DFT results

the reaction CH3NCH* → CH3NC* + H* on Cu(111)
functional: harmonic transition-state theory on rev-vdW-DF2
remark: this method missed its lab check on barriers
200 °C forward rate constant, log10(k/s⁻¹): 5.3
300 °C forward rate constant, log10(k/s⁻¹): 6.8
400 °C forward rate constant, log10(k/s⁻¹): 7.9
common logarithm of the rate constant of the back reaction in s⁻¹ per site, at 300 °C and unit coverages: 5.3

InP(100)-(2×2), ending in P dimers with one H each, etch step *In + *PH + HF(g) + HF(g) → *In-F + *PH-H + HF(g) (HF splitting its H-F bond over In and PH, with a second HF as the proton's relay), 1.39 nm² surface cell
functional: r2SCAN+rVV10
remark: not checked against measurements
Ea from the adsorbed state: 0.76 eV
saddle-point energy relative to the separated reactants: -0.29 eV
backward barrier from an intermediate: 0.94 eV

surface step CH3OH* + Cl* → CH3O* + HCl* on the (111) face of nickel
functional: rev-vdW-DF2
remark: this method missed its lab check
activation energy relative to the separately adsorbed reactants: 1.27 eV

parallel-stacked bilayer H-MoTe2 sliding from AbA BcB to AbA CaC, under a normal load of 8 GPa, stacking sequence read from the bottom, uppercase = anion
functional: LDA
remark: not checked against measurements
Frenkel-Kontorova shear soliton energy: 2.032 eV/nm
tensile domain wall energy γDW from the Frenkel-Kontorova model: 3.231 eV/nm
tensile DW width (FK model): 2.45 nm